r²SCAN predicts that S substituting for Mo at the (114)[1-10] symmetric tilt grain boundary in C11b MoSi2 (substituting on the most compressed Mo site, one solute atom per 0.81 nm²) (remark: not checked against measurements; the solute relaxes over 1 Å off that site) has a solute segregation energy, referenced to a substitutional site in bulk MoSi2 (negative values favour segregation) of -0.64 eV.